formula & space group & theory & result \\
\hline
Cu$_{15}$O$_8$ & R$\bar{3}$m & r2SCAN+U+rVV10 & density 6.05 g/cm³; energy above competing phases 51 meV/atom; states at Fermi level 0.39 per eV per atom \\
AuPt$_3$Fe$_4$ & I4/mmm & r2SCAN & density 14.74 g/cm³; energy above competing phases 39 meV/atom; cohesive energy 5.10 eV/atom; states at Fermi level 0.53 per eV per atom \\
V$_8$GeSi$_8$As$_7$ & P4mm & r2SCAN & density 5.97 g/cm³; energy above competing phases 27 meV/atom; cohesive energy 4.54 eV/atom; states at Fermi level 0.28 per eV per atom \\
Mg$_3$Sr$_2$Se$_5$ & R$\bar{3}$m & r2SCAN+rVV10 & density 4.43 g/cm³; energy above competing phases 58 meV/atom; cohesive energy 4.07 eV/atom \\
CrLiF$_6$ & R$\bar{3}$ & r2SCAN+U & density 3.10 g/cm³; energy above competing phases -21 meV/atom \\
Pd$_2$Zr$_3$Hf & Fd$\bar{3}$m & r2SCAN & density 9.06 g/cm³; energy above competing phases 72 meV/atom; cohesive energy 5.70 eV/atom; states at Fermi level 1.15 per eV per atom \\
BiGa & P$\bar{3}$m1 & r2SCAN+rVV10 & density 7.83 g/cm³; energy above competing phases 156 meV/atom; cohesive energy 2.63 eV/atom; states at Fermi level 0.54 per eV per atom \\
BiCaSbO$_6$ & P312 & r2SCAN+rVV10 & density 6.20 g/cm³; energy above competing phases 50 meV/atom; cohesive energy 4.53 eV/atom \\